PET-OMat-S (machine-learned potential) run on ordered Ga0.5Al0.5P in P-4m2, tetragonal, (100) plane strained biaxially by -1.6% finished: total energy per atom referenced to zero strain = 5.745 meV atom⁻¹, ⟨σ_∥⟩ (tension positive) = -2.780 GPa
DFT (PBEsol) run on ordered Ge0.25Si0.75O2 in Immm, orthorhombic, (001) plane strained biaxially by +1.5% finished: total energy per atom referenced to zero strain = 8.782 meV atom⁻¹, ⟨σ_∥⟩ (tension positive) = 11.16 GPa
PET-OMat-S (machine-learned potential) run on titanium molybdenum nitride (TiMoN2) in P-6, hexagonal, -1.5% strain along [1-100], no Poisson relaxation finished: total energy per atom referenced to zero strain = 3.203 meV atom⁻¹, uniaxial normal stress (compression negative) = -6.692 GPa
bond-order (force field) run on zinc-blende GaAs in F-43m, -2% biaxial strain in the (001) plane finished: total energy per atom referenced to zero strain = 7.162 meV atom⁻¹, ⟨σ_∥⟩ (tension positive) = -2.563 GPa
r2SCAN meta-GGA run on ordered Cd0.5Hg0.5S0.75Se0.25 in P3m1, trigonal, (10-10) plane strained biaxially by +2% finished: total energy per atom referenced to zero strain = 4.855 meV atom⁻¹, ⟨σ_∥⟩ (tension positive) = 1.469 GPa
MACE-MPA-0 (machine-learned potential) run on Pd3Ni5Si8 in Pm, -3% biaxial strain in the (010) plane finished: total energy per atom referenced to zero strain = 9.759 meV atom⁻¹, ⟨σ_∥⟩ (tension positive) = -3.737 GPa
DFT (PBEsol) run on TiSiC2 in P3m1, +2% biaxial strain in the (0001) plane finished: total energy per atom referenced to zero strain = 10.51 meV atom⁻¹, ⟨σ_∥⟩ (tension positive) = 7.101 GPa
DFT (PBEsol) run on ordered Ba0.5Sr0.5HfO3 in Fm-3m, cubic, (001) plane strained biaxially by +1.5% finished: total energy per atom referenced to zero strain = 7.194 meV atom⁻¹, ⟨σ_∥⟩ (tension positive) = 5.495 GPa
SevenNet-0+D3(BJ) (machine-learned potential) run on β-NaFeO2-type MgSiN2, (100) plane strained biaxially by -1% finished: total energy per atom referenced to zero strain = 2.227 meV atom⁻¹, ⟨σ_∥⟩ (tension positive) = -3.390 GPa
SevenNet-0 (machine-learned potential) run on titanium chromium nitride (Ti2CrN3) in Immm, orthorhombic, (001) plane strained biaxially by -1.6% finished: total energy per atom referenced to zero strain = 4.885 meV atom⁻¹, ⟨σ_∥⟩ (tension positive) = -5.290 GPa
PET-OMAD-S (machine-learned potential) run on As1 Ga1 In1 N1 in P3m1, trigonal, uniaxial [0001] strain of +1.2% finished: total energy per atom referenced to zero strain = 1.377 meV atom⁻¹, uniaxial normal stress (compression negative) = 1.854 GPa
DFT (PBEsol) run on cesium titanium fluoride (Cs2TiF6) in P-3m1, trigonal, +2.4% strain along [1-100], no Poisson relaxation finished: total energy per atom referenced to zero strain = 0.877 meV atom⁻¹, uniaxial normal stress (compression negative) = 1.047 GPa
PET-OMat-S (machine-learned potential) run on Pb1 Se1 Sn1 Te1 in P4/mmm, tetragonal, (001) plane strained biaxially by -3% finished: total energy per atom referenced to zero strain = 22.71 meV atom⁻¹, ⟨σ_∥⟩ (tension positive) = -4.136 GPa
SCAN run on Ge5Si in P-3m1, -1% biaxial strain in the (0001) plane finished: total energy per atom referenced to zero strain = 2.423 meV atom⁻¹, ⟨σ_∥⟩ (tension positive) = -2.166 GPa
DFT (PBE) run on magnesium oxide (MgO2) in R-3m, rhombohedral, shear strain of +5.4% between the [1-100] and [0001] directions finished: total energy per atom referenced to zero strain = 5.317 meV atom⁻¹, shear stress τ = 3.063 GPa
SevenNet-l3i5 (machine-learned potential) run on AlB2N2P in Imm2, -3.6% biaxial strain in the (001) plane (remark: doubtful: it relaxed to a cell whose proportions differ from the given one's by over 8%) finished: total energy per atom referenced to zero strain = 22.28 meV atom⁻¹, ⟨σ_∥⟩ (tension positive) = -7.344 GPa
PET-OMat-S (machine-learned potential) run on lanthanum tantalum oxide (LaTaO4) in P2/c, monoclinic, uniaxial [001] strain of -1% finished: total energy per atom referenced to zero strain = 0.820 meV atom⁻¹, uniaxial normal stress (compression negative) = -1.826 GPa
SevenNet-0 (machine-learned potential) run on NbP in I41md, -1.5% biaxial strain in the (110) plane finished: total energy per atom referenced to zero strain = 7.006 meV atom⁻¹, ⟨σ_∥⟩ (tension positive) = -4.747 GPa
DFT (PBEsol) run on ordered CoGe0.5Si0.5 in P21, monoclinic, shear strain of +1.5% between the [001] and [010] directions finished: total energy per atom referenced to zero strain = 0.875 meV atom⁻¹, shear stress τ = 1.668 GPa
MEAM (force field) run on 8H-SiC in P63mc, +2% biaxial strain in the (0001) plane finished: total energy per atom referenced to zero strain = 13.79 meV atom⁻¹, ⟨σ_∥⟩ (tension positive) = 10.38 GPa
PET-OMat-S+D3(BJ) (machine-learned potential) run on indium sulfide (In2S3) in R-3m, rhombohedral, +2% strain along [1-100], no Poisson relaxation finished: total energy per atom referenced to zero strain = 2.999 meV atom⁻¹, uniaxial normal stress (compression negative) = 2.134 GPa
DFT (PBE) run on ordered InSb0.6As0.4 in I-4m2, tetragonal, (001) plane strained biaxially by -2.25% (remark: doubtful) finished: total energy per atom referenced to zero strain = 6.600 meV atom⁻¹
PET-MAD-S 1.6+D3(BJ) (machine-learned potential) run on ordered W0.25Mo0.75SSe in P3m1, trigonal, uniaxial [11-20] strain of +3% finished: total energy per atom referenced to zero strain = 9.458 meV atom⁻¹, uniaxial normal stress (compression negative) = 5.250 GPa
SCAN run on niobium arsenide (NbAs) in I41md, tetragonal, (110) plane strained biaxially by +2% finished: total energy per atom referenced to zero strain = 17.22 meV atom⁻¹, ⟨σ_∥⟩ (tension positive) = 6.859 GPa